Simulation summary

compound; functional; adsorption energy of atomic oxygen at 1/4 monolayer coverage [eV]; differential O adsorption energy from 1/4 to 1/2 ML [eV]; O adsorption energy (θ = 1/2 → 1 ML) [eV]; perpendicular O–substrate stretch at θ = 1/4 ML [cm⁻¹]
O/Pb/Pb/Sc(0001) at +3% strain; PET-MAD (a learned potential); -2.32; -2.61; -2.78; 320
oxygen chemisorbed on a one-atom-thick platinum overlayer on the (111) face of silver at -3 percent strain; PET-MAD (a learned potential); -2.13; -1.24; 0.108; 430